First-principles data

SnGe$_9$ (tin germanide) (P2$_1$), pair: Ge Sn / PET-MAD, in a cluster expansion on structures that the potential relaxed and DFT didn't (remark: not scaled to DFT) / antisite defect fraction x$_{AS}$(1000 K) from a DFT-scaled MLFF cluster expansion: 90 % / ordering energy from an MLIP-based cluster expansion, scaled to DFT: 3 meV atom⁻¹
WMoO$_6$ (tungsten molybdenum oxide) (P$\bar{1}$), pair: Mo W / PET-MAD, in a cluster expansion on structures that the potential relaxed and DFT didn't (remark: not scaled to DFT) / antisite defect fraction x$_{AS}$(1000 K) from a DFT-scaled MLFF cluster expansion: 50 % / ordering energy from an MLIP-based cluster expansion, scaled to DFT: -4 meV atom⁻¹